Computed values

- 10H-ZnS in P63mc, Cl on S's site, site 2b at 1/3 2/3 0.18, in the growth that favours it most: r2SCAN with HSE06 band edges (remark: further charges may be stable) formation energy with the Fermi level at midgap 0.23 eV
- PdTiO₄ in I4₁md, native palladium interstitial: HSE transition level ε(4+/3+) measured from the VBM 1.34 eV, transition level ε(4+/3+) measured down from the CBM 0.82 eV
- SrW₀.₉Mo₀.₁O₄ in I4₁/a, configurationally random alloy: r²SCAN E_mix 0.0 meV atom⁻¹, solid-solution interaction parameter W 0.002 eV per shared site, theoretical density 6.17 g/cm³, relative volume of mixing ΔV_mix/V_Vegard 0.0 %
- TbAl₃Cl₁₂(101̄0) surface in P3₁12, outermost layer 2 Cl, subsurface 2 Al, 4 Cl, 2 Cl, Tb (out of TbCl₂) and 4 Cl and, on the other side, outermost layer 2 Cl, subsurface 2 Cl (out of TbCl₂), 2 Al, 2 Cl, 2 Cl, 2 Cl and Tb₂Cl₆: r2SCAN+rVV10 mean specific surface energy 0.11 J/m^2, occupied surface-state energy relative to the VBM 0.58 eV, isotropic part of the mean tensile surface stress 0.0 N/m
- SrAs in P6̄2m, arsenic-site vacancy, 4h (1/3, 2/3, z) site with z = 0.21, growth conditions minimizing the defect formation energy: r2SCAN+rVV10 with HSE06 band edges (remark: further charges may be stable) E_form at the VBM (q = +1) 0.39 eV
- LiRuCl₂F₄ in P4̄2₁m: r2SCAN+rVV10 E_vac − E_CBM (monolayer) 6.40 eV, single-layer thickness (outermost atoms, center to center) 7.55 angstrom, layer strain upon isolation from the bulk 0.0 %, layer-to-layer distance in the crystal 10.12 angstrom, minimum interatomic separation between neighbouring layers 3.54 angstrom
- RbCu2VS4 in Ama2, interstitial S, in the growth that favours it most: r2SCAN with HSE06 band edges formation energy with the Fermi level at midgap 0.90 eV
- YTa₃O₉ in P2₁/m, oxygen-site vacancy, at (0.1, 0.25, 0.98), Wyckoff 2e, for the growth condition that minimizes the defect's E_f: r2SCAN with HSE06 band edges (remark: further charges may be stable; By its imaginary polar vibration the perfect crystal would distort at 0 K, and these numbers are for the undistorted form) formation energy with the Fermi level at midgap -2.26 eV